Simulation summary

We ran PBEsol on the neutral point defect v(Zn) (next to 12 Zn) in Zn7Rh (space group Fm-3m) (supercell size: 32 atoms) and found that its DOS within ~0.4 eV of E_F is 0.360 states/eV per atom.
When the (110) MnTaTi2 surface (space group P4/mmm) (film thickness 8.4 Å) is calculated with PBEsol, the DOS within ~0.2 eV of E_F is 1.022 states/eV per atom.
When the (010) CrV11 surface (space group Cmmm) (film thickness 6.3 Å) is calculated with r2SCAN, the surface energy γ is 2.71 J m⁻².
When the point defect Y(V) in tetragonal zircon VBiO4 (space group I4_1/amd) (substituted fraction x = 1/6) is calculated with HSE06 (remark: doubtful: it includes the strain energy of another functional's geometry), the substitutional energy is 3.85 eV.
When Ti2CO (space group P4/mmm) is calculated with r2SCAN, the DOS within ~0.4 eV of E_F is 0.447 states/eV per atom, the polycrystalline shear modulus in the Voigt-Reuss-Hill approximation is 172.7 GPa, the Young's modulus E in the Hill approximation is 422.7 GPa, the mixing energy relative to TiC and TiO in the Fm-3m structure is -130.6 meV/atom, the Poisson's ratio (Hill) is 0.224 and the v_L (polycrystal) is 9.670 km/s.
We ran HSE12s on the (100) PtRh2 surface (space group Pnma) (film thickness 10.8 Å) and found that its DOS within ~0.2 eV of E_F is 0.853 states/eV per atom.
When Al2In2Cu4S6TeSe (space group P1) is calculated with rVV10 (remark: doubtful: it includes the strain energy of another functional's geometry), the mixing energy relative to Cu2InAlS3Se and Cu2InAlS3Te in the P1 structure is 3.168 meV/atom.
We ran PBEsol on In2Pt (space group Fm-3m) and found that its DOS within ~0.4 eV of E_F is 0.380 states/eV per atom.
We ran HSE06 on a neutral Ag-on-Pt antisite in Mo9Pt2Ag (space group P2/m) (24-atom cell) and found that its DOS within ~0.4 eV of E_F is 0.570 states/eV per atom.
When the point defect Cl(S) (site 2 of 7) in Sn3TiS7Te (space group P3m1) (substituted fraction x = 1/21) is calculated with r2SCAN+D3(BJ), the substitutional energy is -0.10 eV.
We ran r2SCAN+D3(BJ)-ATM on the (101) Sn2AlTi5 surface (space group I4/mcm) (film thickness 11.5 Å) and found that its workfunction is 3.87 eV.
When In4Rh (space group P4/mmm) is calculated with LDA (remark: doubtful: it includes the strain energy of another functional's geometry), the heat of formation is -0.16 eV per atom.
We ran r2SCAN on the (11-20) AlGa3N4 surface (space group R3m) (film thickness 6.3 Å) and found that its electron affinity χ is 3.73 eV.
When the point defect Ga(Pt) (next to 6 Pt, 3 Rh and 3 Ru) in PtRhRu3 (space group P3m1) (25% Ga doping) is calculated with HSE06, the DOS within ~0.4 eV of E_F is 0.747 states/eV per atom.
When the (11-20) hexagonal perovskite NiBaO3 surface (film thickness 11.2 Å) is calculated with vdW-DF2, the electron affinity χ is 4.38 eV.
We ran rev-vdW-DF2 on the point defect Au(Ir) (next to 6 Ir, 2 Ru and 5 Si) in Ir3RuSi2 (space group Pmc2_1) (substituted fraction x = 1/12) and found that its DOS within ~0.4 eV of E_F is 0.506 states/eV per atom.
When the (110) ZnCdTe2 surface (space group Pmc2_1) (film thickness 11.5 Å) is calculated with PBEsol, the surface energy γ is 0.25 J m⁻².
When the neutral point defect Va(I) in VCsI3 (space group P6_3/mmc) (30-atom host supercell, chemical potentials taken from the elemental phases) is calculated with HSE06 (remark: not the ground state), the defect formation enthalpy ΔH_f is 3.03 eV.
We ran PBEsol on La2Mg2Sb2N (space group I4/mmm) and found that its DOS within ~0.2 eV of E_F is 0.355 states/eV per atom, its polycrystalline shear modulus in the Voigt-Reuss-Hill approximation is 39.64 GPa, its Young's modulus E in the Hill approximation is 98.95 GPa, its c11 is 113.7 GPa, its c12 is 60.20 GPa and its c13 is 24.70 GPa.
When the point defect O(C) (site 2 of 4) in Si3C2Sn (space group P3m1) (substituted fraction x = 1/12) is calculated with PBEsol, the substitutional energy is -3.14 eV.
We ran r2SCAN+rVV10 on the point defect I(S) in 1T-TaS2 (space group P-3m1) (5.56% I doping) and found that its DOS within ~0.4 eV of E_F is 0.299 states/eV per atom.
We ran r2SCAN on the point defect Mo(Mn) in Ir3MnLa2P4 (space group P-4m2) (substituted fraction x = 1/4) and found that its DOS within ~0.4 eV of E_F is 0.406 states/eV per atom, its spin polarisation in the vicinity of the Fermi level is 2.61 %, its net spin magnetization integrated over the cell is 11.31 Bohr magnetons and its maximum local spin moment is 3.773 Bohr magnetons.
We ran r2SCAN on the point defect As(Se) (site 1 of 5) in a sheet of Ga8Te3Se5 (20% As doping) (remark: doubtful) and found that its workfunction is 5.46 eV.
We ran HSE06 on the (100) Ni2HfB2 surface (space group I4/mmm) (film thickness 6.8 Å) and found that its workfunction is 4.29 eV.